First-principles data

1. amorphous InGaZnO4 (cooled at 3 K/ps), O atom (bonded to 1 In, 1 Ga and 1 Zn; 3.46 Å from the defect) at interstitial H (charge -1; as H on metal; nearest metals Zn at 1.6 Å, Zn at 1.7 Å, Ga at 2.7 Å, In at 2.9 Å and In at 3.3 Å): r²SCAN (remark: not checked against measurements; a learned potential made the glass; usually not the lowest form at this charge; without the cell's charged background, about 0.2 eV higher per unit of positive charge; with the core hole its sign may differ) initial-state O 1s binding-energy shift (relative to its element's mean in the defect-free film) -0.29 eV, initial-state O 1s binding-energy shift (relative to the same atom without the defect) -0.05 eV
2. BNB(ads) → BN(ads) + B(ads) on the Ru(101̄5) surface: optB88-vdW//rev-vdW-DF2 (remark: the same calculation in rev-vdW-DF2 missed its lab check) activation barrier from the adsorbed reactant 1.19 eV
3. CF₃C(O)CC(CF)O_ads → CC(O)CC(CF₃)O_ads + F_ads on aluminum-terminated theta-phase CuAl₂(001): harmonic transition-state theory on optB88-vdW//rev-vdW-DF2 (remark: the same calculation in rev-vdW-DF2 missed its lab check on barriers; the surface itself rearranges) log10 of the forward rate constant in s⁻¹ (200 °C) 10.5, log10 of the forward rate constant in s⁻¹ (300 °C) 11.0, log10 of the forward rate constant in s⁻¹ (400 °C) 11.4, log10 of the backward rate constant in s⁻¹ (300 °C, per site at unit coverages) -6.4
4. N at the Σ9 (221)[1-10] symmetric tilt grain boundary in fcc Rh, most stable site, one solute atom per 0.87 nm²: r²SCAN shortest N-Rh distance from the solute 1.99 Å, Bader charge of the N solute -0.84 e, Voronoi volume of the N solute 10.3 Å³
5. gas-phase reaction Ga(NMe2)3 + HF → GaF(NMe2)2 + HNMe2: transition-state theory on ωB97M-V//PBE0-D3(BJ) (remark: not checked against measurements; the reactants first form a complex; the barrier from the reactants' complex may be much higher) log10 of the rate per molecule in s⁻¹ under 100 Pa of the co-reactant (300 °C) 6.8, log10 of the rate per molecule in s⁻¹ under 100 Pa of the co-reactant (400 °C) 6.2
6. alpha-quartz O₂Si (P3₂21), Nb atom occupying a Si lattice site (NbSi), charge 0, spin 1/2, about C2 symmetry, nucleus: Si with 4 O at 1.61 Å, 3.22 Å from the atom with the most spin, mean of 2 alike: PBEsol on HSE06 geometries (remark: the isotropic part lacks core polarization) isotropic ²⁹Si hyperfine coupling a -3.78 MHz, axial ²⁹Si hyperfine coupling b (A∥ = a + 2b) -0.83 MHz
7. elementary step *AlH → *Al + *H on Mo(110): RPBE//rev-vdW-DF2 (remark: this method puts whole depositions too far uphill) reaction energy (each species adsorbed separately) -0.37 eV
8. A-La₂O₃, F atom occupying an O lattice site complexed with a Si atom occupying a La lattice site (FO–SiLa), lowest-energy structure taken separately for each charge: r²SCAN (remark: not checked against measurements) lowest principal value of the elastic dipole (positive if it expands the crystal) (charge 0) -1.0 eV, middle principal value of the elastic dipole (positive if it expands the crystal) (charge 0) 0.1 eV, highest principal value of the elastic dipole (positive if it expands the crystal) (charge 0) 5.7 eV
9. gas-phase dissociative electron attachment e⁻ + RuCpEt → RuCp⁻ + C2H5: ωB97M-V//ωB97X-D3(BJ) (remark: not checked against measurements; a ground state's spin is unsure) thermochemical threshold energy at 0 K 2.57 eV
10. amorphous Al₂O₃ with 7.2 OH groups/nm², C atom (bonded to 2 H, C and Ga; one of 3 alike) of intact adsorbed GaEt3, coverage 0.90 × 10¹⁴ cm⁻²: HSE06 ΔSCF on r2SCAN+rVV10 geometries (remark: not checked against measurements; one small patch, and a learned potential made the glass; the surface is metastable, as it has a lower form) core-level C 1s binding-energy shift (relative to C bonded to 2 H, C and Ga in gaseous GaEt3) -1.15 eV
11. bare (110) face of tungsten, tris(dimethylamino)silane adsorbed, lateral cell area: 1.13 nm²: transition-state theory on r2SCAN+rVV10 Arrhenius activation energy of molecular desorption (250 °C) 2.23 eV, log10 of the prefactor of molecular desorption in s⁻¹ (250 °C) 21.7, log10 of the rate constant of molecular desorption in s⁻¹ (150 °C) -4.9, log10 of the rate constant of molecular desorption in s⁻¹ (250 °C) 0.2, log10 of the rate constant of molecular desorption in s⁻¹ (350 °C) 3.6, log10 of the rate constant of molecular desorption in s⁻¹ (450 °C) 6.1
12. Cu_3 cluster adsorbed on a freestanding MoS₂ monolayer with a top-side S vacancy concentration of 1/16, minimum-energy configuration found, non-reacted with the surface: r2SCAN+rVV10 (remark: this method missed its lab check) energy per atom relative to the bulk metal 1.11 eV, binding energy per atom against free atoms (positive if bound) 3.02 eV